Calculated properties

Compound  Space group  Case  Functional  Remark  Result
MgCu2SiS4  Pmn21  -0.5% biaxial strain in the (001) plane  SevenNet-l3i5 (machine-learned potential)  -  elastic strain energy 0.368 meV/atom; mean in-plane normal stress in the tension-positive convention -0.622 GPa
TaNb3O8F4  Pmm2, No. 25  -  DFT-PBEsol  -  computed electronic band gap 1.97 eV
zirconium palladium selenide (Zr6PdSe2)  P-62m, No. 189  -  DFT-HSE06  without LO-TO splitting  top zone-centre optical mode 235 cm-1
PdS2O5  C2/c, No. 15  (010) biaxial strain, ε = +1.2%  PBEsol+DMFT  -  max. long-lived d moment (PM state) 0.000 Bohr magnetons; max. instantaneous d moment 0.793 Bohr magnetons